Ba3BiO3Cl3 (Pnma) by r2SCAN+rVV10 and r2SCAN => hole Frohlich coupling 17.9, mean longitudinal polar phonon 34 meV
BaBi2O4 (C2/m) by r2SCAN+rVV10 => isochoric specific heat at 298 K 0.241 J/(g K)
La2O3 (R-3c), calculated at 300 K by DFT-r2SCAN => median free path (heat carriers) 49 nm, median speed (heat carriers) 2.4 km/s, median lifetime (heat carriers) 16 ps
SrCd2As2 (P-3m1), hole transport by HSE06+SOC => Seebeck coefficient at 300 K (doping 1e+18 per cm³) 366 μV/K, Seebeck coefficient at 300 K (doping 1e+19 per cm³) 204 μV/K, Seebeck coefficient at 300 K (doping 1e+20 per cm³) 88 μV/K, Seebeck coefficient at 300 K (doping 1e+21 per cm³) 32 μV/K